First-principles data

Crystal & Symmetry & System & Method & Remark & Surface energy γ [J m⁻²] \\
\hline
Ti7Ta8RuC16 & P-1, no. 2 & (30-2) surface & r²SCAN & - & 1.68 \\
Sc4Ni3Rh & Pmmm & (112) surface, no spin & r²SCAN & - & 1.49 \\
Cu2MgO4 & I41/a, no. 88 & (110) surface & r²SCAN & may be polar & 1.53 \\
V5CAs3 & P63/mcm, no. 193 & (11-22) surface & r²SCAN & - & 1.19 \\
CaPd2Si & Pnma & (211) surface & r²SCAN & - & 1.18 \\
Nb3Ni2Si & Fd-3m & (331) surface, no spin & r²SCAN & - & 2.69 \\
dicalcium stannate (Ca2SnO4) & Pbam, no. 55 & (101) surface & r²SCAN & - & 1.16 \\
LuBiO4 & P2/c & (010) surface & r²SCAN & - & 1.11 \\
calcium monosilicide (CaSi) & Pnma, no. 62 & (001) surface & r²SCAN & - & 1.02 \\
ScSbS3 & R3m, no. 160 & (01-18) surface & r2SCAN+D4 & - & 0.46 \\
HgGa4As4Se & R3m & (11-23) surface & r2SCAN+rVV10 & - & 0.77 \\
Fe3C-type Pt3Si & - & (101) surface & r²SCAN & - & 1.64 \\